| formula | case | theory | remark | result |
|---|---|---|---|---|
| distorted cubic TaN(100) without adsorbates | C atom (bonded to H and 2 C, and to Ta of the surface; C-C 1.37 to 1.49 Å, C-surface Ta 2.78 Å; one of 2 alike) of intact adsorbed pyridine, adsorbed at an areal density of 0.65/nm² | RPBE ΔSCF on r2SCAN+rVV10 geometries | not checked against measurements; the thin slab distorts; the surface is metastable, as it has a lower form; the slab is probably too thin, so it may be 0.4 eV off | core-level C 1s binding-energy shift (relative to C bonded to H and 2 C in gaseous pyridine, 1.39 and 1.39 Å from its heavy neighbours, after adding the adsorbate-free surface's work function) -2.91 eV |
| hydroxylated α-cristobalite SiO2(101) (single silanols, 4.9 OH/nm²) | C atom (in C8H19HfN2; bonded to H, N, C and Hf) of the adsorbed product of the step O-Hf(NEt2)3* → O-Hf(NEt2)(NEtCHMe)* + HNEt2 (earlier: Hf(NEt2)4 binds at O-H and loses NEt2 as HNEt2), adsorbed at an areal density of 0.61/nm² | PBEsol ΔSCF on r2SCAN+rVV10 geometries | not checked against measurements; the product may have lower forms | core-level C 1s binding-energy shift (relative to C bonded to 2 H, N and C in gaseous Hf(NEt2)4) -1.68 eV |
| hydroxylated monoclinic HfO2(001), with 7.6 bridging OH per nm² | C atom (in C6H17HfN2O; bonded to 3 H and C; one of 2 alike) of the adsorbed product of the step O-Hf(NEtMe)3* + H2O → O-Hf(NEtMe)2(OH)* + HNEtMe (earlier: Hf(NEtMe)4 binds at O-H and loses NEtMe as HNEtMe), coverage 0.95 per nm² | HSE06 ΔSCF on r2SCAN+rVV10 geometries | not checked against measurements; the product may have lower forms | core-level C 1s binding-energy shift (relative to C bonded to 3 H and C in gaseous Hf(NEtMe)4) -0.56 eV |
| Mo(110) with half a monolayer of O adsorbed at three-fold hollows in a (2×1) pattern | C atom (bonded to 2 N, and to Mo of the surface) of intact adsorbed 1,3-dimethylimidazol-2-ylidene, adsorbed at an areal density of 0.89/nm² | RPBE ΔSCF on r2SCAN+rVV10 geometries | not checked against measurements | core-level C 1s binding-energy shift (relative to C bonded to 2 N in gaseous IMe, after adding the adsorbate-free surface's work function) 0.49 eV |
| bare Cu(111) slab | C atom (bonded to 3 H and C; one of 2 alike) of intact adsorbed iPrOH, adsorbed at an areal density of 1.14/nm² | PBEsol ΔSCF on r2SCAN+rVV10 geometries | not checked against measurements; the hole is probably overscreened in this small cell | core-level C 1s binding-energy shift (relative to C bonded to 3 H and C in gaseous iPrOH, after adding the adsorbate-free surface's work function) -0.88 eV |
| β-Si3N4(0001) with 6.0 F and 6.0 NH per nm² | C atom (in C4H10AlO; bonded to 3 H and Al) of reacted AlMe2(OiPr) (split into C4H10AlFO (with F from the slab, on F) and CH3 (on Si)), adsorbed at an areal density of 0.67/nm² | PBEsol ΔSCF on r2SCAN+rVV10 geometries | not checked against measurements; other products may be lower | core-level C 1s binding-energy shift (relative to C bonded to 3 H and Al in gaseous AlMe2(OiPr)) -0.80 eV |
| clean RuAl(110) | C atom (in CO; bonded to O, and to Ru of the surface; one of 2 alike) of reacted dicobalt hexacarbonyl tert-butylacetylene (split into C10H9Co2O4 (on Al and Ru), 2 × CO (on Ru) and H (on Ru)), adsorbed at an areal density of 1.00/nm² | r2SCAN ΔSCF on r2SCAN+rVV10 geometries | not checked against measurements; other products may be lower | core-level C 1s binding-energy shift (relative to C bonded to O and Co in gaseous CCTBA, after adding the adsorbate-free surface's work function) -2.70 eV; initial-state part of the C 1s shift (relative to C bonded to O and Co in gaseous CCTBA, after adding the adsorbate-free surface's work function) -0.27 eV; final-state (screening) part of the C 1s shift (relative to C bonded to O and Co in gaseous CCTBA, after adding the adsorbate-free surface's work function) -2.43 eV |
| clean surface of InGaZnO4 in the amorphous phase | C atom (bonded to 3 H and N; one of 10 alike) of intact adsorbed Ta(NMe2)5, adsorbed at an areal density of 0.86/nm² | PBEsol ΔSCF on r2SCAN+rVV10 geometries | not checked against measurements; one small patch, and a learned potential made the glass; partly dissociated, with a bond stretched by over 18%; at best metastable, as a reacted form is lower; a bond of the surface opens | core-level C 1s binding-energy shift (relative to C bonded to 3 H and N in gaseous Ta(NMe2)5) 0.56 eV |
| CoSi2(111) without adsorbates, its outer trilayer consisting of one Co plane between two Si planes | C atom (bonded to 3 H and N; one of 8 alike) of intact adsorbed Ti(NMe2)4, adsorbed at an areal density of 0.91/nm² | RPBE ΔSCF on r2SCAN+rVV10 geometries | not checked against measurements | core-level C 1s binding-energy shift (relative to C bonded to 3 H and N in gaseous Ti(NMe2)4, after adding the adsorbate-free surface's work function) -0.26 eV |
| H–Si(100)(2×1) with one Si–H bond per dimer atom | C atom (in C4H10Al; bonded to 3 H and C; one of 2 alike) of the adsorbed product of the step Si-H* + AlEt3 → Si-AlEt2* + C2H6, adsorbed at an areal density of 0.85/nm² | r2SCAN ΔSCF on r2SCAN+rVV10 geometries | not checked against measurements; the product may have lower forms | core-level C 1s binding-energy shift (relative to C bonded to 3 H and C in gaseous AlEt3) -0.86 eV; initial-state part of the C 1s shift (relative to C bonded to 3 H and C in gaseous AlEt3) 0.41 eV; final-state (screening) part of the C 1s shift (relative to C bonded to 3 H and C in gaseous AlEt3) -1.27 eV |
| (10-10)-oriented AlN whose outermost Al atoms each carry one NH2 and whose outermost N atoms each carry one H | C atom (in CH3AlCl; bonded to 3 H and Al) of the adsorbed product of the step N-H* + AlMe2Cl → N-AlMeCl* + CH4, adsorbed at an areal density of 1.08/nm² | HSE06 ΔSCF on r2SCAN+rVV10 geometries | not checked against measurements; the product may have lower forms | core-level C 1s binding-energy shift (relative to C bonded to 3 H and Al in gaseous AlMe2Cl) -2.05 eV |
| 4H-SiC substrate with its polar faces covered by nitrided SiO2 | C atom (bonded to 1 C at 1.67 Å and 3 Si at 1.89 to 1.92 Å; 0.0 Å from the defect's centre; at the interface at the Si face (0001) of 4H-SiC) at a C dangling bond (backed by three Si, a C adatom over a second-layer C) (charge +1; at the interface at the Si face (0001) of 4H-SiC) in a stack | PBEsol ΔSCF on HSE06 geometries | atoms' shifts narrowly missed their lab check; one small model of the interface | core-level C 1s binding-energy shift (relative to the mean line inside the 4H-SiC without the defect) 1.99 eV; initial-state part of the C 1s shift (relative to the mean line inside the 4H-SiC without the defect) 2.29 eV; final-state (screening) part of the C 1s shift (relative to the mean line inside the 4H-SiC without the defect) -0.30 eV |
| bare α-Al2O3(0001) | C atom (bonded to 3 H and S) of intact adsorbed MeSH, coverage 0.73 per nm² | HSE06 ΔSCF on r2SCAN+rVV10 geometries | not checked against measurements | core-level C 1s binding-energy shift (relative to C bonded to 3 H and S in gaseous MeSH) -0.19 eV |
| Ir(111), with a quarter layer of O in fcc hollows (2×2) | C atom (in CH3; bonded to 3 H, and to O of the surface) of reacted AlHMe2 (split into CH3Al (on Ir and O), H (on Ir) and CH3 (on O)), coverage 0.98 per nm² | r2SCAN ΔSCF on r2SCAN+rVV10 geometries | not checked against measurements; other products may be lower | core-level C 1s binding-energy shift (relative to C bonded to 3 H and Al in gaseous AlHMe2, after adding the adsorbate-free surface's work function) 1.61 eV; initial-state part of the C 1s shift (relative to C bonded to 3 H and Al in gaseous AlHMe2, after adding the adsorbate-free surface's work function) 3.39 eV; final-state (screening) part of the C 1s shift (relative to C bonded to 3 H and Al in gaseous AlHMe2, after adding the adsorbate-free surface's work function) -1.78 eV |
| clean TiN(100) | C atom (bonded to O and Ru) of intact adsorbed tricarbonyl(2,3-dimethylbutadiene)ruthenium, adsorbed at an areal density of 0.86/nm² | PBEsol ΔSCF on r2SCAN+rVV10 geometries | not checked against measurements | core-level C 1s binding-energy shift (relative to C bonded to O and Ru in gaseous Ru(dmbd)(CO)3, after adding the adsorbate-free surface's work function) -3.65 eV |
| bare Ru(0001) slab | C atom (bonded to 2 H, and to 3 Ru of the surface) of intact adsorbed CH2, adsorbed at an areal density of 0.99/nm² | RPBE ΔSCF on r2SCAN+rVV10 geometries | not checked against measurements | core-level C 1s binding-energy shift (relative to C bonded to 4 H in gaseous CH4, after adding the adsorbate-free surface's work function) -2.38 eV |
| bare W(110) slab | C atom (in C8H24N4Ta; bonded to 3 H and N; C-N 1.46 Å) of reacted Ta(NMe2)5 (split into C8H24N4Ta (on W) and C2H6N (on W)), adsorbed at an areal density of 0.88/nm² | r2SCAN ΔSCF on r2SCAN+rVV10 geometries | not checked against measurements; other products may be lower | core-level C 1s binding-energy shift (relative to C bonded to 3 H and N in gaseous Ta(NMe2)5, after adding the adsorbate-free surface's work function) -0.10 eV; initial-state part of the C 1s shift (relative to C bonded to 3 H and N in gaseous Ta(NMe2)5, after adding the adsorbate-free surface's work function) 2.61 eV; final-state (screening) part of the C 1s shift (relative to C bonded to 3 H and N in gaseous Ta(NMe2)5, after adding the adsorbate-free surface's work function) -2.71 eV |
| 4H-SiC | Al substitutional on Si, 4H polytype, charge -1, on the Si site with 4 C at 1.89 to 1.90 Å, atom: C with 3 Si at 1.85 Å and 1 Al at 1.97 Å, 2.0 Å from the defect | PBEsol ΔSCF on r2SCAN geometries | such values missed their lab check | core-level C 1s binding-energy shift (relative to the same site in the perfect crystal) -1.02 eV; core-level C 1s binding-energy shift (relative to the mean over C's sites in the perfect crystal) -0.99 eV |
| bare NiSi(010), in the setting Pnma, whose b is the shortest axis | C atom (bonded to 3 H and C; one of 2 alike) of intact adsorbed acetone, coverage 0.89 per nm² | PBEsol ΔSCF on r2SCAN+rVV10 geometries | not checked against measurements; the thin slab distorts; the surface is metastable, as it has a lower form | core-level C 1s binding-energy shift (relative to C bonded to 3 H and C in gaseous acetone, after adding the adsorbate-free surface's work function) -2.18 eV |
| diamond (C) | C self-interstitial neighboring a C self-interstitial, charge 0, atom: C with 3 C at 1.29 to 1.40 Å, part of the defect | HSE06 ΔSCF on r2SCAN geometries | such values missed their lab check | core-level C 1s binding-energy shift (relative to the perfect crystal) -2.52 eV |